Calculated properties

With transition-state theory on optB88-vdW//r2SCAN+rVV10, we obtain for the reaction HfCp(OMe)3 → C8H13HfO3* + H* (by C-H scission; HfCp(OMe)3 = (cyclopentadienyl)trimethoxohafnium) at a full inhibitor layer of aniline (bound by aniline → C6H6N* + ½ H2; 1.9 per nm²), less one molecule per cell, on pristine Ru(0001) (1.57 nm² surface unit cell, gas-phase pressure of 10 Pa) (remark: not checked against measurements; assumes that the H is carried off; with estimated vibrations) a log10 of the net rate per site in s⁻¹ at 150 °C, for this reaction in the absence of competing ones of 4.1, a log10 of the net rate per site in s⁻¹ at 250 °C, for this reaction in the absence of competing ones of 4.0 and a log10 of the net rate per site in s⁻¹ at 350 °C, for this reaction in the absence of competing ones of 3.0.
With LAK, we obtain for Pd5HgSe (P4/mmm, #123) (geometry optimized at the r²SCAN level) an a-axis ρ₀λ figure of merit in the constant-mean-free-path approximation of 24.2 ×10⁻¹⁶ Ω m², a ρ₀λ product along c (constant mean free path approximation) of 27.5 ×10⁻¹⁶ Ω m² and a resistivity × mean free path (constant MFP, based on direction-averaged conductivity) of 25.2 ×10⁻¹⁶ Ω m².
With CCSD(T)//ωB97X-D3(BJ), we obtain for the gas-phase dissociative electron attachment e⁻ + SbH2(NEtMe) → SbH2⁻ + NEtMe (remark: not checked against measurements) a thermochemical threshold E_th(0 K) of 0.72 eV.
With DFT-HSE06, we obtain for interstitial Mg in ferroelectric LiTaO3 (R3c) (remark: a lower state may be missing; a less sure level; may be too deep; the host's gap is unsure; the guest may have taken a host atom's site; this method missed its lab check) a charge-state transition level (2+/+) referenced to the VBM of 5.16 eV and a charge-state transition level (2+/+) under the CBM of 0.33 eV.
With rev-vdW-DF2, we obtain for atomic N adsorbed on Al-terminated θ-CuAl2(001) (remark: this method missed its lab check) a reaction energy of formation from gaseous NH3 and gaseous H2 of -0.66 eV.
Calculations on cobalt substituting for gallium (Co_Ga) in wurtzite gallium mononitride (charge -1, spin 3/2, about C3v symmetry, nucleus: N with 4 Ga at 1.93 to 1.96 Å, 4.92 Å from the atom with the most spin, mean of 6 alike) with DFT-HSE06 yield a principal component of A(¹⁴N) with the smallest absolute value of 0.45 MHz, a ¹⁴N HFC principal value A_ii (second largest in magnitude) of 0.45 MHz, a largest-magnitude principal value of the ¹⁴N hyperfine tensor of 0.74 MHz and a core-polarization correction to the ¹⁴N Fermi-contact hyperfine coupling of -0.05 MHz.
Calculations on RuO4 adsorbed on a full inhibitor layer of butylphosphonic acid (bound by BuPO3H2 + OH* → PC4H10O3* + H2O; 3.4 per nm²) on amorphous SiO2 surface bearing 4.1 OH groups per nm² (A = 1.45 nm² per cell) with transition-state theory on r2SCAN+rVV10 (remark: not checked against measurements; one patch of a glass that a learned potential made; the slab has a lower form; with estimated vibrations) yield an Arrhenius activation energy of molecular desorption at 250 °C of 0.50 eV, a log10(A_des / s⁻¹) for molecular desorption at 250 °C of 15.4, a 150 °C rate constant for desorption as the intact molecule, as log10(k/s⁻¹) of 9.4, a 250 °C rate constant for desorption as the intact molecule, as log10(k/s⁻¹) of 10.6 and a 350 °C rate constant for desorption as the intact molecule, as log10(k/s⁻¹) of 11.4.
Calculations on a Ga atom (bonded to 5 O; 2.55 Å from the defect) at interstitial H (charge -1; as a hydroxyl; nearest metals Ga at 2.4 Å, Ga at 2.6 Å, Ga at 2.7 Å, Ga at 2.8 Å and Ga at 2.9 Å) in amorphous Ga2O3 with DFT-r2SCAN (remark: not checked against measurements; a learned potential made the glass; metals trap two of the electrons, and in HSE06 such forms are almost never as stable as charge +1; includes a lasting rearrangement of the glass; without the cell's charged background, about 0.2 eV higher per unit of positive charge; with the core hole its sign may differ) yield a Ga 1s XPS binding energy shift (initial-state approximation) referenced to the mean of all Ga sites in the defect-free film of 0.00 eV and an initial-state gallium 1s core-electron binding energy minus that of the same atom without the defect of 0.17 eV.
Calculations on cubic (B1) Al0.67Sc0.33N with 18.8% Be on the cation sublattice and 6.25% compensating vacancies on the N sublattice (zero stress, one Al23Sc16Be9N45 special quasirandom structure (SQS)) with r2SCAN+rVV10 yield an effective coordination number of nitrogen of 4.5 and a mean N bond length of 1.982 Å.
Calculations on an O atom (bonded to 2 Ga and 1 Zn; 3.01 Å from the defect) at interstitial H (charge +1; as a hydroxyl; nearest metals Ga at 2.4 Å, Ga at 2.6 Å, In at 2.8 Å, Zn at 3.1 Å and In at 3.3 Å) in a-In–Ga–Zn–O with cation ratio In:Ga:Zn = 1:1:2 with DFT-r2SCAN (remark: not checked against measurements; a learned potential made the glass; without the cell's charged background, about 0.2 eV higher per unit of positive charge; with the core hole its sign may differ) yield an O 1s XPS binding energy shift (initial-state approximation) referenced to the mean of all O sites in the defect-free film of 0.15 eV and an initial-state oxygen 1s core-electron binding energy minus that of the same atom without the defect of -0.02 eV.
Calculations on F on O's site next to a vacancy of Al in alpha-Al2O3 (R-3c) (in its lowest form at each charge) with DFT-HSE06 (remark: not checked against measurements) yield a V_rel (q = -1, E_F = VBM) of 3.9 Å^3 and a ΔV_rel (q = -1, E_F = E_C) of -4.3 Å^3.
With DD-r2SCAN, we obtain for a nitrogen-vacancy complex (N_Si–Vac_Si) in diamond cubic elemental silicon (Fd-3m, #227) (global-minimum configuration found for each charge state) a V_rel (q = +1, E_F = VBM) of -28.0 Å^3, a ΔV_rel (q = +1, E_F = E_C) of -30.7 Å^3, a sensitivity of the defect formation energy to biaxial tensile strain in the (001) plane, charge state +1, electron chemical potential at the VBM of 219 meV/%, a lowest slope of formation energy vs. tensile strain among defect orientations, uniaxial stress along [110], charge +1, Fermi level at the valence band maximum of 3 meV/% and a maximum strain derivative of the defect formation energy over orientations, uniaxial tension along [110], charge state +1, Fermi level at the VBM of 201 meV/%.